Calculated properties

| formula | method | remark | result |
|---|---|---|---|
| R-3m Bi4Se3(0001) on R-3c AlF3(0001) | r2SCAN+rVV10 | this method failed a lab check: work of separation | work of separation 0.174 J/m² |
| LaCuOSe(100)/GaAs(110) interface | r2SCAN+rVV10 | - | work of separation 0.545 J/m²; shortest distance across 2.52 Å; interface dipole -1.12 eV |
| MnSb(10-10)/ZnSiAs2(101) interface | r2SCAN+rVV10 | this method failed a lab check: work of separation | work of separation 0.982 J/m² |
| Pt2Ge(10-11)/Cu(111) interface, fit 2 | r2SCAN+rVV10 | - | work of separation 3.01 J/m²; shortest distance across 2.47 Å; contact potential 0.240 eV |
| SrSe(100)/MoSe2(0001) interface | r2SCAN+rVV10 | - | work of separation 0.349 J/m²; shortest distance across 3.44 Å; interface dipole -0.194 eV |
| AgAlO2(10-10)/GaAs(110) interface | r2SCAN+rVV10 | - | work of separation 0.621 J/m²; shortest distance across 2.02 Å; interface dipole -0.658 eV |
| P63/mmc V2AlC(0001) on P63mc MoN(10-11), fit 2 | r2SCAN+rVV10 | - | work of separation 5.01 J/m²; shortest distance across 2.05 Å; contact potential 1.05 eV |
| Y2MoO6(100)/Ba3GeO(010) interface | r2SCAN+rVV10 | - | work of separation 1.14 J/m²; shortest distance across 2.30 Å; interface dipole 1.91 eV |
| InS(101)/6H SiC(0001)B interface | r2SCAN+rVV10 | - | work of separation 2.20 J/m²; shortest distance across 1.85 Å; interface dipole -0.920 eV |
| Mg2Ge(110)/Li2S(110) interface, fit 3 | r2SCAN+rVV10 | - | work of separation 0.635 J/m²; shortest distance across 2.51 Å; interface dipole 0.711 eV |
| Ta2Ni(110)/PdCoO2(0001) interface | r2SCAN+rVV10 | - | work of separation 6.22 J/m²; shortest distance across 2.59 Å; contact potential -0.499 eV |
| ilmenite-type CaSnO3(0001)/MoSe2(0001) interface | r2SCAN+rVV10 | - | work of separation 0.457 J/m²; shortest distance across 3.20 Å; interface dipole -0.523 eV |
| TiRu(100)/Mo(100) interface, fit 4 | r2SCAN+rVV10 | - | work of separation 6.74 J/m²; shortest distance across 2.77 Å; contact potential 0.0302 eV |
| AlN(11-20)/MgS(100) interface | r2SCAN+rVV10 | - | work of separation 2.43 J/m²; shortest distance across 2.09 Å; interface dipole 0.541 eV |
| Ba2MgWO6(100)/InGaP2(100) [zincblende (110)] interface, fit 4 | r2SCAN+rVV10 | - | work of separation 0.762 J/m²; shortest distance across 2.21 Å; interface dipole -2.69 eV |
| I4/mmm Sr4As2O(001) on F-43m ZnS(100) | r2SCAN+rVV10 | - | work of separation 1.12 J/m²; shortest distance across 2.37 Å; interface dipole -1.26 eV |